Calculated properties

a mean-field microkinetic model on r2SCAN+rVV10//rev-vdW-DF2 (worse than guessing on published processes) predicts that Al3Ti thermal ALD (Ti(C6H6)2/purge/Al(N(CH3)2)3/purge/H2/purge) on the Al-terminated (110) surface of Al3Ti (doses: 10 Pa for 2 s then 100 Pa for 10 s then 100 Pa for 10 s, with 5 s purges) (remark: this model missed its lab check; the model has no sink for the precursor's carbon, so any that stays limits growth; saturation is unsure, as dense layers rebuild the surface; no growth of Al3Ti, with solid AlN favoured; that may be false, as this functional puts deposition too far uphill; the lack of growth may be false, as a ligand can't leave in the model) has a net number of Al atoms deposited per unit area per cycle at 100 °C of 0.00 atoms/nm² and a net number of Ti atoms deposited per unit area per cycle at 100 °C of 0.00 atoms/nm².

a mean-field microkinetic model on RPBE//rev-vdW-DF2 (worse than guessing on published processes) gives thermal ALD of Al3Sc on Al/Sc-terminated Al3Sc(111) from ScCp2Cl, then Al(CH3)3, then H2 (doses: 10 Pa for 2 s then 100 Pa for 10 s then 100 Pa for 10 s, with 5 s purges) (remark: this model missed its lab check; the model has no sink for the precursor's carbon, so any that stays limits growth; saturation is unsure, as dense layers rebuild the surface; no growth of Al3Sc; that may be false, as this functional puts deposition too far uphill; not yet steady) a net number of Al atoms deposited per unit area per cycle at 300 °C of 0.35 atoms/nm² and a net number of Sc atoms deposited per unit area per cycle at 300 °C of 0.00 atoms/nm².

a mean-field microkinetic model on r2SCAN+rVV10//rev-vdW-DF2 (worse than guessing on published processes) gives the Ru(CO)5/AlH3(N(CH3)3) thermal ALD process for RuAl on Al-terminated RuAl(100) (doses: 10 Pa for 2 s then 100 Pa for 10 s, with 5 s purges) (remark: this model missed its lab check; growth from the precursor alone may be false; the model has no sink for the precursor's carbon, so any that stays limits growth; some by-products' volatility is assumed; no growth of RuAl, with solid Al2O3 favoured; that may be false, as this functional puts deposition too far uphill; not yet steady) a net number of Al atoms deposited per unit area per cycle at 200 °C of 0.036 atoms/nm² and a net number of Ru atoms deposited per unit area per cycle at 200 °C of 0.00 atoms/nm².

a mean-field microkinetic model on r2SCAN+rVV10//rev-vdW-DF2 (worse than guessing on published processes) gives the Al3Ta film grown by thermal ALD from sequential TaI5 and Al(CH3)3 exposures, in that order, on Al-terminated Al3Ta(110) (doses: 10 Pa for 2 s then 100 Pa for 10 s, with 5 s purges) (remark: this model missed its lab check; growth from the precursor alone may be false; saturation is unsure, as dense layers rebuild the surface; no growth of Al3Ta; that may be false, as this functional puts deposition too far uphill; not yet steady) a net number of Al atoms deposited per unit area per cycle at 100 °C of -0.0074 atoms/nm² and a net number of Ta atoms deposited per unit area per cycle at 100 °C of 0.00 atoms/nm².

a mean-field microkinetic model on r2SCAN+rVV10//rev-vdW-DF2 (worse than guessing on published processes) gives thermal ALD of CuAl2 on Al-terminated θ-CuAl2(001) from [CuI]3, then Al(CH3)3, then H2 (doses: 10 Pa for 2 s then 100 Pa for 10 s then 100 Pa for 10 s, with 5 s purges) (remark: this model missed its lab check; growth from the precursor alone may be false; saturation is unsure, as dense layers rebuild the surface; self-limited growth, off the film's composition) a net number of Al atoms deposited per unit area per cycle at 100 °C of 0.057 atoms/nm² and a net number of Cu atoms deposited per unit area per cycle at 100 °C of 4.0 atoms/nm².

a mean-field microkinetic model on r2SCAN+rVV10//rev-vdW-DF2 (worse than guessing on published processes) predicts that thermal ALD of TiAl on Al-terminated γ-TiAl(110) from TiBr4, then AlI3, then H2 (doses: 10 Pa for 2 s then 100 Pa for 10 s then 100 Pa for 10 s, with 5 s purges) (remark: this model missed its lab check; saturation is unsure, as dense layers rebuild the surface; the slab's lower magnetic state isn't used; etching; that may be false, as this functional puts deposition too far uphill; the amount may depend on the film's assumed reach) has a net number of Al atoms deposited per unit area per cycle at 300 °C of -7.4 atoms/nm², a net number of Ti atoms deposited per unit area per cycle at 300 °C of -7.4 atoms/nm², a net number of Al atoms deposited per unit area per cycle at 400 °C of -7.5 atoms/nm² and a net number of Ti atoms deposited per unit area per cycle at 400 °C of -7.5 atoms/nm².

a mean-field microkinetic model on rev-vdW-DF2 (worse than guessing on published processes) predicts that thermal ALD of NiAl on Al/Ni-terminated NiAl(110) from Ni(CH2CHCH2)Cp, then Al(CH3)2Cl, then H2 (doses: 10 Pa for 2 s then 100 Pa for 10 s then 100 Pa for 10 s, with 5 s purges) (remark: this model missed its lab check; the model has no sink for the precursor's carbon, so any that stays limits growth; no growth of NiAl, with solid C favoured; that may be false, as this functional puts deposition too far uphill; not yet steady) has a net number of Al atoms deposited per unit area per cycle at 100 °C of 0.014 atoms/nm², a net number of Ni atoms deposited per unit area per cycle at 100 °C of 0.038 atoms/nm², a net number of Al atoms deposited per unit area per cycle at 200 °C of 0.34 atoms/nm² and a net number of Ni atoms deposited per unit area per cycle at 200 °C of 0.10 atoms/nm².

a mean-field microkinetic model on optB88-vdW//rev-vdW-DF2 (worse than guessing on published processes) predicts that RhAl thermal ALD on Al/Rh-terminated RhAl(110) using sequential pulses of [RhCl(PF3)2]2, AlI3 and H2 (doses: 10 Pa for 2 s then 100 Pa for 10 s then 100 Pa for 10 s, with 5 s purges) (remark: this model missed its lab check; growth from the precursor alone may be false; self-limited growth, off the film's composition) has a net number of Al atoms deposited per unit area per cycle at 100 °C of 0.00 atoms/nm² and a net number of Rh atoms deposited per unit area per cycle at 100 °C of 3.3 atoms/nm².

a mean-field microkinetic model on optB88-vdW//rev-vdW-DF2 (worse than guessing on published processes) predicts that thermal ALD of IrAl on Al/Ir-terminated IrAl(110) from Ir(Me-amd)(CO)2, then Al(CH3)2Cl, then H2 (doses: 10 Pa for 2 s then 100 Pa for 10 s then 100 Pa for 10 s, with 5 s purges, Me-amd: N,N'-dimethylacetamidinate) (remark: this model missed its lab check; growth from the precursor alone may be false; the precursor already loosens a ligand as it lands; the model has no sink for the precursor's carbon, so any that stays limits growth; unlimited, CVD-like growth from an endless supply of gas, with solid C favoured) has a net number of Al atoms deposited per unit area per cycle at 300 °C of 400 atoms/nm², a net number of Ir atoms deposited per unit area per cycle at 300 °C of 400 atoms/nm², a net number of Al atoms deposited per unit area per cycle at 400 °C of 560 atoms/nm² and a net number of Ir atoms deposited per unit area per cycle at 400 °C of 560 atoms/nm².

a mean-field microkinetic model on r2SCAN+rVV10//rev-vdW-DF2 (worse than guessing on published processes) gives the Co(Me-amd)2/Al(CH3)2Cl/H2 thermal ALD sequence for CoAl on the Al/Co-terminated CoAl(110) surface (doses: 10 Pa for 2 s then 100 Pa for 10 s then 100 Pa for 10 s, with 5 s purges, Me-amd: N,N'-dimethylacetamidinate) (remark: this model missed its lab check; the model has no sink for the precursor's carbon, so any that stays limits growth; the precursor may be bound too weakly, as this method favours another spin; the slab's lower magnetic state isn't used; self-limited growth, with solid AlN favoured; not yet steady) a net number of Al atoms deposited per unit area per cycle at 200 °C of 0.26 atoms/nm² and a net number of Co atoms deposited per unit area per cycle at 200 °C of 0.26 atoms/nm².